Calculated properties

Ir(111) (clean surface), surface Ir atom (bonded to 9 Ir, and to O of the adsorbate; level with the adsorbate-free surface's top heavy atom) beside intact adsorbed N2O, surface concentration Γ = 0.98 nm⁻²
functional: RPBE ΔSCF on r²SCAN+rVV10 geometries
remark: at best metastable, as a reacted form is lower
binding energy of the Ir 4f7/2 photoemission line (zero at the Fermi level, calibrated using one measured line): 60.74 eV
ΔBE(Ir 4f7/2) vs. the substrate peak: -0.06 eV